La-doped polar orthorhombic Hf<sub>0.5</sub>Zr<sub>0.5</sub>O<sub>2</sub> (Pca2₁) with La on 6.25% of cation sites and charge-compensating vacancies on 1.56% of O sites, (001)-oriented film at -3% epitaxial strain, biaxial, one Hf<sub>15</sub>Zr<sub>15</sub>La<sub>2</sub>O<sub>63</sub> special quasirandom structure, uniform switching through the Pbcm phase, oxygen ions passing through the cation planes | LDA (remark: the same calculation in r2SCAN+rVV10 missed its lab check; real films switch at far lower fields) | forward-switching intrinsic E<sub>c</sub>, from the steepest gradient of the energy–polarization path 20.6 MV/cm | ideal coercive field from the steepest point of the switching energy profile, backward 18.1 MV/cm
4H-carborundum, vacancy on the carbon sublattice (V<sub>C</sub>), 4H polytype, charge -1, spin 1/2, on the quasi-cubic site of C, about Cs symmetry, nucleus: C with 4 Si at 1.86 to 1.89 Å, 1.88 Å from the atom with the most spin, mean of 2 alike | r²SCAN on HSE06 geometries (remark: in a test radical the isotropic part was over 25% off the all-electron value) | isotropic HFCC for ¹³C 6.76 MHz | b(¹³C) (where A∥ = a + 2b) 1.72 MHz
surface reaction COOH_ads → CO<sub>2</sub>_ads + H_ads on single-crystal Mo(111) | harmonic transition-state theory on RPBE//rev-vdW-DF2 | 200 °C forward rate constant, log10(k/s⁻¹) 8.8 | 300 °C forward rate constant, log10(k/s⁻¹) 9.5 | 400 °C forward rate constant, log10(k/s⁻¹) 10.0 | log10 of the reverse rate coefficient in s⁻¹ per surface site at 300 °C, for unit coverages of the reacting species -1.0
N on O's site in amorphous InGaZnO4 of low density (4.75 g/cm³), at an O site originally bonded to Ga at 1.86 Å, Ga at 1.89 Å, In at 2.23 Å, Fermi level at the conduction band minimum, against ½N2 and ½O2 | r²SCAN (remark: a learned potential made the glass; not checked against measurements, and a related check on crystals missed; a single hole may be bound too weakly; one site in one model) | charged-state formation energy (q = 0) 4.62 eV
gas-phase reaction PI3 + NH3 → PI2(NH2) + HI | CCSD(T)//PBE0-D3(BJ) (remark: not checked against measurements; the barrier from the reactants' complex may be much higher) | one-step activation enthalpy at 298 K relative to the separated reactants 35.5 kJ/mol
clean Si(001)-2×1, reaction BH3(g) → BH2* + H* (dissociative adsorption; BH2 goes to the Ge atom and H to the Si atom) at neighbouring atoms of two dimers in one row (bare Si and bare Ge), 2.36 nm² cell | HSE06-D3(BJ)//r²SCAN+rVV10 (remark: r2SCAN+rVV10 missed its lab check on barriers; a higher saddle may lie on the way; the saddle covers only a later part of the step) | ΔE‡ (from the adsorbed state) 1.15 eV | apparent barrier referenced to separated reactants -0.99 eV | reverse barrier height E<sub>b</sub>,rev 0.34 eV
orthorhombic (Pca2_1) Hf<sub>0.5</sub>Zr<sub>0.5</sub>O<sub>2</sub>(111) ferroelectric capacitor with Ru(0001) electrodes at zero bias, 6 cation planes thick, ordered alloy, hcp Ru strained to fit the film, abrupt single-domain model, polarization counted from cubic fluorite, with 1/2 O added for each outermost cation at its top interface, at the bottom electrode | PBEsol on r²SCAN+rVV10 geometries (remark: the same calculation in r2SCAN+rVV10 missed its lab check; includes any change in the interface's bonding) | Φ<sub>n</sub>(P away from electrode) − Φ<sub>n</sub>(P toward electrode) -0.15 eV
cleavage of the Ge–Cl bond in Ge(OH)<sub>3</sub>-Cl by aqueous HF, 3 additional explicit water molecules, 1 M etchant, associative mechanism | r²SCAN-D4/SMD//B3LYP-D4 (remark: this method missed its lab check) | Gibbs free energy barrier at 25 °C (largest rise from the reactants or any preceding minimum) 25.6 kJ/mol | log10 of the pseudo-first-order Eyring rate constant per bond in s⁻¹ at 25 °C and 1 mol/L etchant 8.3
wurtzite GaN (space group P63mc), Si on Ga's site next to a vacancy of N, net spin 1 μB at charge +3 and 0 μB at charge +2, in a metastable form at charge +3 | r²SCAN (remark: one charge is never the lowest (negative U); the pair isn't bound at some charges; one charge would lose its carrier to a band; such barriers missed their lab check, and real ones can be far lower) | classical barrier to hole trapping by the defect in charge state +2, from configuration-coordinate curves 0.49 eV
a free-standing (001) film of 6 cation layers cut from tetragonal (P42/nmc) Hf0.5Zr0.5O2, indexed on a 3.6 × 3.6 × 5.2 Å cell, Hf and Zr in alternate planes, with 2 NH3 taken up on each face per 26 Å² cell | HSE06 on r²SCAN+rVV10 geometries (remark: this method missed its lab check; it may have no barrier to the lower form; sensitive to the arrangement of H; only metastable; the k-mesh can miss a band edge) | ionization energy (IE) from the bulk VBM to the mean vacuum level of the two faces 5.33 eV
layered hexagonal (held flat) AlN with Lu on 16.7% of the cation sites, clamped to the wurtzite phase's (0001) plane at -1% biaxial strain, one quasi-random Al40Lu8N48 cell | HSE06 on r²SCAN+rVV10 geometries (remark: not checked against measurements) | valence band maximum relative to that of the wurtzite film, aligned at the anions 1.41 eV | CBM relative to the wurtzite film's CBM (anion-aligned) -0.16 eV
indium(III) phosphide (space group F-43m), shear displacement of 1/2[1-10] across the (111) slip plane, glide set | LDA on r²SCAN geometries (remark: not checked against measurements) | γ<sub>us</sub> (normal relaxation only) 3265 mJ/m²
gas-phase electron-impact dissociative ionization SiCl(OSiH<sub>3</sub>) + e⁻ → SiH<sub>3</sub>O⁺ (rearranged) + SiCl + 2e⁻ | r²SCAN-D4//ωB97X-D3(BJ) (remark: not checked against measurements) | thermochemical threshold at 0 K 11.62 eV
Si(100)-(2×1):H surface (one H per dimer atom) after substitution of Cl for H at 5.1 sites/nm², recoil ejection of SiCl from the surface, recoil: 9.554 eV to whole SiCl, direction: outward normal, Si-Si bonds to surface: 3, depth of group's Si below highest atom: 1.93 Å, cell: 1.18 nm², temperature: 0 K, one trajectory | r²SCAN molecular dynamics | outward normal displacement Δz of SiCl at 121.74 fs 3.51 Å | outward normal displacement Δz of SiCl at 161.34 fs 4.02 Å
the gas-phase ligand exchange NbF5 + SiH2I2 → NbF4I + SiH2FI | PW6B95-D3(BJ)//ωB97X-D3(BJ) (remark: not checked against measurements) | enthalpy of reaction at 298 K -15.0 kJ/mol
amorphous In-Zn oxide (In:Zn = 1:2), In atom (bonded to 6 O; 3.22 Å from the defect) at interstitial H (charge -1; as H on metal; nearest metals Zn at 1.6 Å, In at 2.3 Å, In at 2.5 Å, Zn at 2.8 Å and In at 3.1 Å) | r²SCAN (remark: not checked against measurements; a learned potential made the glass; the structure isn't a minimum in HSE06; usually not the lowest form at this charge; includes a lasting rearrangement of the glass; without the cell's charged background, about 0.2 eV higher per unit of positive charge; with the core hole its sign may differ) | initial-state ΔBE(In 1s) vs. the In mean in the defect-free film -0.31 eV | change in the atom's initial-state In 1s binding energy on introducing the defect -0.34 eV